Relaxed structures from a DFT study of atomic H adsorbed on Al-terminated Al3Ti(110) precovered with 17.1 H per nm²

They can include metastable forms and reference structures, such as a clean host or a free molecule. Learned potentials proposed many of the starting structures, and made any amorphous part.

A slab (Al66H25Ti18), relaxed in rev-vdW-DF2 with the first 48 atoms held:
109
Lattice="10.842 0 0 -2.7105 12.9145 0 0 0 22.5" pbc="T T F"
Al 1.355 2.152 6
Al 4.066 2.152 6
Al 6.776 2.152 6
Al 9.487 2.152 6
Al -1.355 6.457 6
Al 1.355 6.457 6
Al 4.066 6.457 6
Al 6.776 6.457 6
Al -1.355 10.762 6
Al 1.355 10.762 6
Al 4.066 10.762 6
Al 6.776 10.762 6
Al 0 0 7.355
Ti 2.711 0 7.355
Al 5.421 0 7.355
Ti 8.132 0 7.355
Ti 0 4.305 7.355
Al 2.71 4.305 7.355
Ti 5.421 4.305 7.355
Al 8.132 4.305 7.355
Al 0 8.61 7.355
Ti 2.711 8.61 7.355
Al 5.421 8.61 7.355
Ti 8.131 8.61 7.355
Al 1.355 2.152 8.71
Al 4.066 2.152 8.71
Al 6.776 2.152 8.71
Al 9.487 2.152 8.71
Al -1.355 6.457 8.71
Al 1.355 6.457 8.71
Al 4.066 6.457 8.71
Al 6.776 6.457 8.71
Al -1.355 10.762 8.71
Al 1.355 10.762 8.71
Al 4.066 10.762 8.71
Al 6.776 10.762 8.71
Ti 0 0 10.066
Al 2.711 0 10.066
Ti 5.421 0 10.066
Al 8.132 0 10.066
Al 0 4.305 10.066
Ti 2.71 4.305 10.066
Al 5.421 4.305 10.066
Ti 8.132 4.305 10.066
Ti 0 8.61 10.066
Al 2.711 8.61 10.066
Ti 5.421 8.61 10.066
Al 8.131 8.61 10.066
Al 9.47 2.136 11.412
Al 1.338 2.174 11.411
Al 4.049 2.159 11.42
Al 6.768 2.17 11.411
Al 6.765 6.442 11.434
Al -1.403 10.79 11.435
Al 4.012 10.794 11.438
Al 1.352 6.412 11.462
Al 4.054 6.451 11.456
Al 9.477 6.46 11.46
Al 6.725 10.75 11.477
Al 1.308 10.754 11.486
Al 2.703 4.267 12.714
Al 8.073 4.335 12.678
Al -0.088 8.685 12.705
Al 5.328 8.673 12.705
Al 2.657 12.907 12.716
Al 8.096 12.882 12.689
Ti 2.677 0.01 12.806
Ti 8.108 0.013 12.812
Ti -0.06 4.26 12.816
Ti 5.396 4.285 12.769
Ti 2.651 8.581 12.887
Ti 8.068 8.597 12.888
H 1.275 0.595 13.915
H 6.688 0.613 13.893
H 9.378 3.732 13.946
H 1.157 7.97 13.877
H 6.571 7.953 13.86
Al 3.958 2.134 14.131
Al -1.381 10.725 14.144
Al 4.034 10.704 14.146
Al 9.361 1.924 14.222
Al 1.242 2.388 14.249
Al 6.62 2.433 14.246
Al 3.873 6.321 14.177
Al 9.291 6.45 14.164
Al 1.307 10.989 14.233
Al 6.718 11.015 14.237
Al 1.109 6.11 14.272
Al 6.534 6.091 14.264
H 2.45 9.528 14.408
H 7.824 9.563 14.387
H 3.301 7.927 14.458
H 8.641 8.011 14.509
H 0.206 12.426 14.54
H 0.438 4.406 14.578
H 5.687 4.37 14.57
H 5.703 12.539 14.568
H 0.026 10.232 15.21
H 5.439 10.27 15.23
H 2.811 11.479 15.184
H 8.237 11.485 15.191
H -0.137 1.784 15.343
H 5.269 1.788 15.292
H 2.587 2.588 15.337
H 7.972 2.553 15.337
H 2.467 5.903 15.327
H 7.938 5.891 15.29
H 5.226 6.717 15.311
H -0.205 6.768 15.298

A slab (Al66H25Ti18), relaxed in rev-vdW-DF2 with the first 48 atoms held:
109
Lattice="10.842 0 0 -2.7105 12.9145 0 0 0 22.5" pbc="T T F"
Al 1.355 2.152 6
Al 4.066 2.152 6
Al 6.776 2.152 6
Al 9.487 2.152 6
Al -1.355 6.457 6
Al 1.355 6.457 6
Al 4.066 6.457 6
Al 6.776 6.457 6
Al -1.355 10.762 6
Al 1.355 10.762 6
Al 4.066 10.762 6
Al 6.776 10.762 6
Al 0 0 7.355
Ti 2.711 0 7.355
Al 5.421 0 7.355
Ti 8.132 0 7.355
Ti 0 4.305 7.355
Al 2.71 4.305 7.355
Ti 5.421 4.305 7.355
Al 8.132 4.305 7.355
Al 0 8.61 7.355
Ti 2.711 8.61 7.355
Al 5.421 8.61 7.355
Ti 8.131 8.61 7.355
Al 1.355 2.152 8.71
Al 4.066 2.152 8.71
Al 6.776 2.152 8.71
Al 9.487 2.152 8.71
Al -1.355 6.457 8.71
Al 1.355 6.457 8.71
Al 4.066 6.457 8.71
Al 6.776 6.457 8.71
Al -1.355 10.762 8.71
Al 1.355 10.762 8.71
Al 4.066 10.762 8.71
Al 6.776 10.762 8.71
Ti 0 0 10.066
Al 2.711 0 10.066
Ti 5.421 0 10.066
Al 8.132 0 10.066
Al 0 4.305 10.066
Ti 2.71 4.305 10.066
Al 5.421 4.305 10.066
Ti 8.132 4.305 10.066
Ti 0 8.61 10.066
Al 2.711 8.61 10.066
Ti 5.421 8.61 10.066
Al 8.131 8.61 10.066
Al 1.318 2.143 11.409
Al 4.022 2.184 11.42
Al 6.76 6.441 11.411
Al 4.057 6.48 11.408
Al 9.477 6.467 11.429
Al 4.045 10.755 11.425
Al 6.726 2.139 11.469
Al 9.427 2.178 11.507
Al 1.343 6.444 11.451
Al -1.382 10.725 11.452
Al 1.33 10.753 11.452
Al 6.754 10.776 11.468
Al 5.324 0.08 12.702
Al 2.678 4.224 12.676
Al 8.094 4.28 12.704
Al -0.042 8.586 12.702
Al 5.339 8.65 12.67
Al 10.76 0.149 12.768
Ti 5.383 4.324 12.769
Ti 2.658 8.592 12.767
Ti 8.044 8.575 12.81
Ti -0.007 4.314 12.852
Ti -0.071 12.894 12.894
Ti 5.339 12.898 12.884
H 3.939 4.914 13.84
H 6.623 8.015 13.913
H -1.492 12.157 13.877
H 3.844 12.253 13.864
H 9.363 4.81 13.966
Al 4.033 2.104 14.142
Al 1.349 2.334 14.116
Al 6.683 2.417 14.2
Al 6.574 6.195 14.214
Al 1.175 6.477 14.17
Al 3.853 6.735 14.227
Al 9.277 6.69 14.23
Al 1.169 10.592 14.194
Al 6.578 10.752 14.171
Al -1.623 10.38 14.297
Al 3.824 10.396 14.26
H 2.452 0.879 14.446
H 7.782 0.965 14.39
Al 9.45 2.008 14.45
H 0.686 12.231 14.424
H 5.725 4.017 14.527
H 0.706 4.776 14.48
H 5.917 12.302 14.498
H 2.96 8.616 14.565
H 8.548 8.642 14.58
H 8.038 3.025 15.067
H 5.395 1.697 15.226
H 2.827 2.853 15.165
H 2.544 6.129 15.292
H 7.909 6.078 15.335
H 5.203 6.836 15.32
H -0.232 6.921 15.316
H -0.24 10.21 15.334
H 5.229 10.187 15.285
H 2.524 10.991 15.33
H 7.92 11.058 15.32
H 9.804 1.56 15.961

A slab (Al66H25Ti18), relaxed in rev-vdW-DF2 with the first 48 atoms held:
109
Lattice="10.842 0 0 -2.7105 12.9145 0 0 0 22.5" pbc="T T F"
Al 1.355 2.152 6
Al 4.066 2.152 6
Al 6.776 2.152 6
Al 9.487 2.152 6
Al -1.355 6.457 6
Al 1.355 6.457 6
Al 4.066 6.457 6
Al 6.776 6.457 6
Al -1.355 10.762 6
Al 1.355 10.762 6
Al 4.066 10.762 6
Al 6.776 10.762 6
Al 0 0 7.355
Ti 2.711 0 7.355
Al 5.421 0 7.355
Ti 8.132 0 7.355
Ti 0 4.305 7.355
Al 2.71 4.305 7.355
Ti 5.421 4.305 7.355
Al 8.132 4.305 7.355
Al 0 8.61 7.355
Ti 2.711 8.61 7.355
Al 5.421 8.61 7.355
Ti 8.131 8.61 7.355
Al 1.355 2.152 8.71
Al 4.066 2.152 8.71
Al 6.776 2.152 8.71
Al 9.487 2.152 8.71
Al -1.355 6.457 8.71
Al 1.355 6.457 8.71
Al 4.066 6.457 8.71
Al 6.776 6.457 8.71
Al -1.355 10.762 8.71
Al 1.355 10.762 8.71
Al 4.066 10.762 8.71
Al 6.776 10.762 8.71
Ti 0 0 10.066
Al 2.711 0 10.066
Ti 5.421 0 10.066
Al 8.132 0 10.066
Al 0 4.305 10.066
Ti 2.71 4.305 10.066
Al 5.421 4.305 10.066
Ti 8.132 4.305 10.066
Ti 0 8.61 10.066
Al 2.711 8.61 10.066
Ti 5.421 8.61 10.066
Al 8.131 8.61 10.066
Al 4.054 2.139 11.415
Al 9.477 2.136 11.412
Al 1.346 2.163 11.411
Al 6.766 2.171 11.411
Al 1.334 6.436 11.443
Al -1.394 10.785 11.439
Al 4.025 10.767 11.448
Al 9.465 6.447 11.463
Al 4.043 6.465 11.459
Al 6.743 6.47 11.46
Al 1.31 10.749 11.482
Al 6.735 10.753 11.462
Al 2.672 4.347 12.682
Al 8.077 4.36 12.694
Al -0.129 8.649 12.725
Al 5.359 8.639 12.745
Al 2.687 12.878 12.687
Al 8.096 12.857 12.692
Ti 2.698 0.026 12.816
Ti 8.116 0.015 12.809
Ti -0.031 4.254 12.814
Ti 5.382 4.292 12.824
Ti 8.051 8.615 12.836
Ti 2.622 8.597 12.887
H 1.267 0.552 13.915
H 6.702 0.551 13.927
H 9.37 3.747 13.908
H 1.152 7.954 13.872
H 4.005 3.733 13.968
Al 3.985 1.938 14.226
Al 9.409 1.922 14.218
Al 1.266 2.361 14.225
Al 6.704 2.366 14.224
Al 6.613 6.337 14.18
Al 3.911 6.482 14.172
Al 9.322 6.559 14.169
Al -1.439 10.674 14.153
Al 3.987 10.69 14.163
Al 6.678 10.917 14.2
Al 1.258 11.025 14.239
Al 1.146 6.101 14.267
H 7.873 7.759 14.415
H 7.891 9.493 14.402
H 2.354 9.561 14.388
H 5.782 4.712 14.546
H 3.198 8.018 14.51
H 5.763 12.502 14.543
H 0.371 4.474 14.592
H 0.335 12.582 14.575
H 8.081 5.756 15.143
H 5.296 6.931 15.236
H -0.03 10.291 15.24
H 2.768 11.493 15.185
H 8.166 11.46 15.169
H -0.097 1.756 15.343
H 5.331 1.768 15.34
H 2.599 2.536 15.343
H 8.041 2.532 15.342
H 2.554 5.898 15.29
H -0.188 6.817 15.299
H 5.342 10.282 15.258

A slab (Al66H25Ti18), relaxed in rev-vdW-DF2 with the first 48 atoms held:
109
Lattice="10.842 0 0 -2.7105 12.9145 0 0 0 22.5" pbc="T T F"
Al 1.355 2.152 6
Al 4.066 2.152 6
Al 6.776 2.152 6
Al 9.487 2.152 6
Al -1.355 6.457 6
Al 1.355 6.457 6
Al 4.066 6.457 6
Al 6.776 6.457 6
Al -1.355 10.762 6
Al 1.355 10.762 6
Al 4.066 10.762 6
Al 6.776 10.762 6
Al 0 0 7.355
Ti 2.711 0 7.355
Al 5.421 0 7.355
Ti 8.132 0 7.355
Ti 0 4.305 7.355
Al 2.71 4.305 7.355
Ti 5.421 4.305 7.355
Al 8.132 4.305 7.355
Al 0 8.61 7.355
Ti 2.711 8.61 7.355
Al 5.421 8.61 7.355
Ti 8.131 8.61 7.355
Al 1.355 2.152 8.71
Al 4.066 2.152 8.71
Al 6.776 2.152 8.71
Al 9.487 2.152 8.71
Al -1.355 6.457 8.71
Al 1.355 6.457 8.71
Al 4.066 6.457 8.71
Al 6.776 6.457 8.71
Al -1.355 10.762 8.71
Al 1.355 10.762 8.71
Al 4.066 10.762 8.71
Al 6.776 10.762 8.71
Ti 0 0 10.066
Al 2.711 0 10.066
Ti 5.421 0 10.066
Al 8.132 0 10.066
Al 0 4.305 10.066
Ti 2.71 4.305 10.066
Al 5.421 4.305 10.066
Ti 8.132 4.305 10.066
Ti 0 8.61 10.066
Al 2.711 8.61 10.066
Ti 5.421 8.61 10.066
Al 8.131 8.61 10.066
Al 9.474 2.129 11.414
Al 1.34 2.159 11.412
Al 6.767 2.165 11.403
Al 1.324 6.449 11.43
Al 6.754 6.448 11.434
Al -1.418 10.795 11.43
Al 1.317 10.752 11.432
Al 4.023 10.794 11.415
Al 4.058 2.117 11.453
Al 4.043 6.459 11.462
Al 9.469 6.472 11.468
Al 6.722 10.76 11.456
Al 2.625 4.348 12.657
Al 8.051 4.351 12.664
Al 5.329 8.711 12.699
Al 2.686 12.819 12.674
Al 8.109 12.849 12.682
Ti 8.115 0.014 12.803
Ti -0.08 4.269 12.823
Ti 5.346 4.27 12.834
Al -0.086 8.741 12.767
Ti 2.705 0.032 12.866
Ti 2.645 8.603 12.899
Ti 8.063 8.609 12.894
H 1.19 7.877 13.844
H 6.565 7.96 13.846
H 1.249 0.547 13.946
H 6.661 0.549 13.883
H 9.335 3.707 13.905
H 3.94 3.812 13.981
Al -1.374 10.765 14.145
Al 9.336 1.896 14.22
Al 3.93 2 14.229
Al 1.184 2.388 14.208
Al 6.633 2.359 14.209
Al 3.877 6.443 14.169
Al 9.289 6.453 14.171
Al 4.057 10.726 14.152
Al 1.326 10.927 14.161
Al 6.732 11.036 14.245
Al 1.099 6.077 14.277
Al 6.531 6.107 14.272
H 2.414 9.504 14.437
H 7.769 9.561 14.386
H 3.246 8.008 14.509
H 8.607 8.002 14.518
H 3.345 0.349 14.56
H 0.367 4.393 14.6
H 5.832 4.417 14.595
H 5.768 12.632 14.568
H 2.822 11.445 15.191
H 8.213 11.46 15.231
H -0.167 1.767 15.336
H 5.293 1.783 15.326
H 7.958 2.529 15.331
H 2.529 2.593 15.296
H 2.519 5.895 15.288
H 7.94 5.897 15.292
H -0.192 6.776 15.307
H 5.235 6.783 15.305
H 5.436 10.314 15.254

A slab (Al66H25Ti18), relaxed in rev-vdW-DF2 with the first 48 atoms held:
109
Lattice="10.842 0 0 -2.7105 12.9145 0 0 0 22.5" pbc="T T F"
Al 1.355 2.152 6
Al 4.066 2.152 6
Al 6.776 2.152 6
Al 9.487 2.152 6
Al -1.355 6.457 6
Al 1.355 6.457 6
Al 4.066 6.457 6
Al 6.776 6.457 6
Al -1.355 10.762 6
Al 1.355 10.762 6
Al 4.066 10.762 6
Al 6.776 10.762 6
Al 0 0 7.355
Ti 2.711 0 7.355
Al 5.421 0 7.355
Ti 8.132 0 7.355
Ti 0 4.305 7.355
Al 2.71 4.305 7.355
Ti 5.421 4.305 7.355
Al 8.132 4.305 7.355
Al 0 8.61 7.355
Ti 2.711 8.61 7.355
Al 5.421 8.61 7.355
Ti 8.131 8.61 7.355
Al 1.355 2.152 8.71
Al 4.066 2.152 8.71
Al 6.776 2.152 8.71
Al 9.487 2.152 8.71
Al -1.355 6.457 8.71
Al 1.355 6.457 8.71
Al 4.066 6.457 8.71
Al 6.776 6.457 8.71
Al -1.355 10.762 8.71
Al 1.355 10.762 8.71
Al 4.066 10.762 8.71
Al 6.776 10.762 8.71
Ti 0 0 10.066
Al 2.711 0 10.066
Ti 5.421 0 10.066
Al 8.132 0 10.066
Al 0 4.305 10.066
Ti 2.71 4.305 10.066
Al 5.421 4.305 10.066
Ti 8.132 4.305 10.066
Ti 0 8.61 10.066
Al 2.711 8.61 10.066
Ti 5.421 8.61 10.066
Al 8.131 8.61 10.066
Al 9.476 2.128 11.414
Al 1.341 2.159 11.413
Al 6.768 2.165 11.403
Al 6.754 6.449 11.433
Al 1.325 6.45 11.43
Al -1.417 10.793 11.43
Al 1.318 10.752 11.432
Al 4.023 10.794 11.415
Al 4.059 2.117 11.453
Al 4.043 6.46 11.463
Al 9.47 6.472 11.467
Al 6.723 10.76 11.455
Al 2.624 4.348 12.656
Al 8.052 4.351 12.664
Al 5.331 8.715 12.701
Al 2.686 12.819 12.674
Al 8.111 12.847 12.681
Ti 8.115 0.015 12.803
Ti -0.08 4.27 12.823
Ti 5.346 4.271 12.834
Al -0.085 8.741 12.766
Ti 2.707 0.032 12.867
Ti 2.646 8.604 12.903
Ti 8.065 8.608 12.893
H 1.188 7.876 13.846
H 6.662 0.55 13.879
H 1.248 0.552 13.945
H 9.335 3.703 13.905
H 6.567 7.963 13.852
H 3.939 3.82 13.982
Al -1.372 10.761 14.147
Al 9.333 1.893 14.221
Al 3.929 2.004 14.228
Al 1.181 2.392 14.21
Al 6.63 2.361 14.21
Al 3.878 6.442 14.171
Al 9.29 6.449 14.172
Al 4.066 10.73 14.154
Al 1.33 10.927 14.163
Al 6.736 11.042 14.248
Al 1.099 6.076 14.28
Al 6.531 6.108 14.271
H 2.402 9.497 14.444
H 7.775 9.562 14.386
H 3.243 8.006 14.514
H 8.611 7.999 14.518
H 3.344 0.355 14.561
H 0.373 4.386 14.601
H 5.835 4.414 14.594
H 5.763 12.638 14.57
H 2.834 11.446 15.192
H 8.215 11.46 15.234
H -0.172 1.767 15.338
H 5.294 1.783 15.323
H 7.955 2.531 15.33
H 2.527 2.595 15.295
H 2.523 5.889 15.287
H 7.94 5.896 15.291
H -0.193 6.769 15.311
H 5.238 6.784 15.308
H 5.447 10.322 15.259

A slab (Al66H25Ti18), relaxed in rev-vdW-DF2 with the first 48 atoms held:
109
Lattice="10.842 0 0 -2.7105 12.9145 0 0 0 22.5" pbc="T T F"
Al 1.355 2.152 6
Al 4.066 2.152 6
Al 6.776 2.152 6
Al 9.487 2.152 6
Al -1.355 6.457 6
Al 1.355 6.457 6
Al 4.066 6.457 6
Al 6.776 6.457 6
Al -1.355 10.762 6
Al 1.355 10.762 6
Al 4.066 10.762 6
Al 6.776 10.762 6
Al 0 0 7.355
Ti 2.711 0 7.355
Al 5.421 0 7.355
Ti 8.132 0 7.355
Ti 0 4.305 7.355
Al 2.71 4.305 7.355
Ti 5.421 4.305 7.355
Al 8.132 4.305 7.355
Al 0 8.61 7.355
Ti 2.711 8.61 7.355
Al 5.421 8.61 7.355
Ti 8.131 8.61 7.355
Al 1.355 2.152 8.71
Al 4.066 2.152 8.71
Al 6.776 2.152 8.71
Al 9.487 2.152 8.71
Al -1.355 6.457 8.71
Al 1.355 6.457 8.71
Al 4.066 6.457 8.71
Al 6.776 6.457 8.71
Al -1.355 10.762 8.71
Al 1.355 10.762 8.71
Al 4.066 10.762 8.71
Al 6.776 10.762 8.71
Ti 0 0 10.066
Al 2.711 0 10.066
Ti 5.421 0 10.066
Al 8.132 0 10.066
Al 0 4.305 10.066
Ti 2.71 4.305 10.066
Al 5.421 4.305 10.066
Ti 8.132 4.305 10.066
Ti 0 8.61 10.066
Al 2.711 8.61 10.066
Ti 5.421 8.61 10.066
Al 8.131 8.61 10.066
Al 4.012 2.184 11.439
Al 9.439 2.179 11.436
Al 6.759 6.441 11.412
Al 1.338 6.464 11.42
Al 4.057 6.474 11.412
Al 9.469 6.479 11.411
Al 4.056 10.747 11.434
Al 1.309 2.145 11.483
Al 6.726 2.14 11.476
Al -1.358 10.717 11.463
Al 1.344 10.755 11.456
Al 6.767 10.766 11.46
Al 5.332 0.063 12.706
Al 10.757 0.078 12.706
Al 2.654 4.297 12.719
Al 8.094 4.272 12.688
Al -0.007 8.572 12.714
Al 5.363 8.642 12.678
Ti -0.036 4.314 12.805
Ti 5.396 4.318 12.812
Ti 2.685 8.59 12.769
Ti 8.071 8.564 12.816
Ti -0.055 12.886 12.887
Ti 5.361 12.903 12.887
H 3.976 4.914 13.896
H 9.408 4.904 13.914
H 6.666 8.037 13.944
H -1.548 12.266 13.873
H 3.865 12.255 13.86
Al 4.04 2.094 14.146
Al 9.469 2.125 14.146
Al 1.248 6.437 14.132
Al 1.315 2.366 14.227
Al 6.723 2.401 14.235
Al 6.651 6.229 14.222
Al 3.91 6.736 14.247
Al 9.374 6.694 14.249
Al 1.166 10.622 14.178
Al 6.583 10.755 14.164
Al -1.599 10.411 14.275
Al 3.826 10.393 14.267
H 2.457 0.909 14.413
H 7.832 0.953 14.388
H 0.174 3.782 14.529
H 0.6 12.23 14.456
H 5.939 12.318 14.509
H 5.7 3.92 14.567
H 2.973 8.674 14.571
H 8.568 8.707 14.58
H 0.034 1.615 15.206
H 5.444 1.657 15.228
H 2.815 2.867 15.182
H 8.24 2.879 15.191
H 2.561 6.094 15.293
H 7.995 6.089 15.344
H -0.122 6.893 15.337
H 5.263 6.858 15.337
H -0.24 10.207 15.329
H 5.23 10.196 15.292
H 2.518 11.018 15.313
H 7.931 11.072 15.299

A slab (Al66H25Ti18), relaxed in rev-vdW-DF2 with the first 48 atoms held:
109
Lattice="10.842 0 0 -2.7105 12.9145 0 0 0 22.5" pbc="T T F"
Al 1.355 2.152 6
Al 4.066 2.152 6
Al 6.776 2.152 6
Al 9.487 2.152 6
Al -1.355 6.457 6
Al 1.355 6.457 6
Al 4.066 6.457 6
Al 6.776 6.457 6
Al -1.355 10.762 6
Al 1.355 10.762 6
Al 4.066 10.762 6
Al 6.776 10.762 6
Al 0 0 7.355
Ti 2.711 0 7.355
Al 5.421 0 7.355
Ti 8.132 0 7.355
Ti 0 4.305 7.355
Al 2.71 4.305 7.355
Ti 5.421 4.305 7.355
Al 8.132 4.305 7.355
Al 0 8.61 7.355
Ti 2.711 8.61 7.355
Al 5.421 8.61 7.355
Ti 8.131 8.61 7.355
Al 1.355 2.152 8.71
Al 4.066 2.152 8.71
Al 6.776 2.152 8.71
Al 9.487 2.152 8.71
Al -1.355 6.457 8.71
Al 1.355 6.457 8.71
Al 4.066 6.457 8.71
Al 6.776 6.457 8.71
Al -1.355 10.762 8.71
Al 1.355 10.762 8.71
Al 4.066 10.762 8.71
Al 6.776 10.762 8.71
Ti 0 0 10.066
Al 2.711 0 10.066
Ti 5.421 0 10.066
Al 8.132 0 10.066
Al 0 4.305 10.066
Ti 2.71 4.305 10.066
Al 5.421 4.305 10.066
Ti 8.132 4.305 10.066
Ti 0 8.61 10.066
Al 2.711 8.61 10.066
Ti 5.421 8.61 10.066
Al 8.131 8.61 10.066
Al 6.761 2.137 11.364
Al 3.989 2.169 11.36
Al 9.448 2.178 11.4
Al 1.259 6.421 11.371
Al 4.091 6.391 11.366
Al 6.787 6.458 11.428
Al 9.444 6.491 11.407
Al -1.376 10.762 11.428
Al 6.782 10.787 11.444
Al 1.297 2.159 11.463
Al 4.073 10.717 11.468
Al 1.339 10.767 11.469
H 2.604 6.815 12.583
Al 5.295 0.071 12.694
Al 10.739 0.134 12.698
Al 8.105 4.253 12.708
Al 5.329 8.45 12.714
Al -0.078 8.63 12.661
Ti -0.053 4.338 12.788
Ti 5.453 4.301 12.795
Ti 8.066 8.607 12.822
Ti 2.628 0.012 12.936
Ti 8.059 0.005 12.863
Ti 2.636 8.578 12.852
Al 2.738 4.22 12.981
H 5.532 2.527 13.102
H 9.434 4.989 13.868
H 1.184 8.091 13.943
H 6.605 9.137 13.889
H -1.586 12.254 13.86
H 3.839 12.473 13.897
H 7.573 1.346 13.987
Al 3.98 2.125 14.118
Al 6.704 6.389 14.146
Al 9.37 2.131 14.156
Al 1.197 2.347 14.152
Al 1.28 6.275 14.226
Al 4.039 6.422 14.173
Al 3.85 10.547 14.221
Al 1.14 10.809 14.172
Al 6.553 10.974 14.203
Al 9.358 6.761 14.253
Al -1.61 10.43 14.252
H 2.393 0.999 14.502
H 0.147 3.877 14.517
Al 6.683 2.807 14.565
H 5.563 4.253 14.637
H 8.545 8.625 14.602
H 2.977 9.039 14.565
H 0.45 12.34 14.56
H 5.868 12.573 14.585
H -0.035 1.714 15.249
H 2.525 11.207 15.22
H 5.359 1.901 15.346
H 8.02 6.027 15.278
H 5.389 6.82 15.307
H -0.197 10.201 15.275
H 5.202 10.33 15.282
H 7.894 11.08 15.33
H -0.122 6.835 15.36
H 8.203 2.83 15.468

A slab (Al66H24Ti18), relaxed in rev-vdW-DF2 with the first 48 atoms held:
108
Lattice="10.842 0 0 -2.7105 12.9145 0 0 0 22.5" pbc="T T F"
Al 1.355 2.152 6
Al 4.066 2.152 6
Al 6.776 2.152 6
Al 9.487 2.152 6
Al -1.355 6.457 6
Al 1.355 6.457 6
Al 4.066 6.457 6
Al 6.776 6.457 6
Al -1.355 10.762 6
Al 1.355 10.762 6
Al 4.066 10.762 6
Al 6.776 10.762 6
Al 0 0 7.355
Ti 2.711 0 7.355
Al 5.421 0 7.355
Ti 8.132 0 7.355
Ti 0 4.305 7.355
Al 2.71 4.305 7.355
Ti 5.421 4.305 7.355
Al 8.132 4.305 7.355
Al 0 8.61 7.355
Ti 2.711 8.61 7.355
Al 5.421 8.61 7.355
Ti 8.131 8.61 7.355
Al 1.355 2.152 8.71
Al 4.066 2.152 8.71
Al 6.776 2.152 8.71
Al 9.487 2.152 8.71
Al -1.355 6.457 8.71
Al 1.355 6.457 8.71
Al 4.066 6.457 8.71
Al 6.776 6.457 8.71
Al -1.355 10.762 8.71
Al 1.355 10.762 8.71
Al 4.066 10.762 8.71
Al 6.776 10.762 8.71
Ti 0 0 10.066
Al 2.711 0 10.066
Ti 5.421 0 10.066
Al 8.132 0 10.066
Al 0 4.305 10.066
Ti 2.71 4.305 10.066
Al 5.421 4.305 10.066
Ti 8.132 4.305 10.066
Ti 0 8.61 10.066
Al 2.711 8.61 10.066
Ti 5.421 8.61 10.066
Al 8.131 8.61 10.066
Al 4.056 2.142 11.444
Al 9.477 2.131 11.413
Al 1.347 2.164 11.422
Al 6.773 2.166 11.405
Al 1.336 6.423 11.449
Al 6.764 6.45 11.425
Al 4.05 6.45 11.45
Al 1.319 10.749 11.435
Al -1.413 10.795 11.434
Al 4.03 10.784 11.421
Al 9.476 6.475 11.47
Al 6.728 10.759 11.465
Al 2.667 4.292 12.686
Al 8.053 4.345 12.67
Al 5.335 8.686 12.703
Al 2.696 12.795 12.69
Al 8.121 12.859 12.692
Ti 2.716 0.05 12.849
Ti 8.119 0.009 12.804
Ti -0.085 4.267 12.814
Ti 5.374 4.28 12.772
Al -0.075 8.736 12.772
Ti 2.649 8.584 12.897
Ti 8.07 8.61 12.896
H 6.575 7.915 13.839
H 6.662 0.579 13.876
H 9.337 3.739 13.923
H 1.202 7.869 13.869
H 1.295 0.572 13.986
Al -1.345 10.797 14.136
Al 9.342 1.916 14.213
Al 3.949 2.291 14.201
Al 1.185 2.404 14.235
Al 6.628 2.4 14.221
Al 3.875 6.294 14.183
Al 9.288 6.451 14.173
Al 4.067 10.701 14.157
Al 1.348 10.898 14.156
Al 6.746 11.019 14.243
Al 1.091 6.073 14.29
Al 6.525 6.069 14.274
H 3.574 0.587 14.391
H 3.357 7.917 14.44
H 7.743 9.535 14.401
H 8.631 8.008 14.519
H 2.454 9.462 14.458
H 0.412 4.352 14.586
H 5.634 4.354 14.572
H 5.76 12.585 14.563
H 5.446 10.296 15.249
H 2.844 11.43 15.189
H 8.226 11.457 15.22
H -0.169 1.786 15.345
H 5.321 1.863 15.32
H 7.976 2.55 15.321
H 2.528 2.651 15.328
H 2.466 5.9 15.332
H 7.934 5.891 15.295
H 5.226 6.695 15.324
H -0.21 6.751 15.321
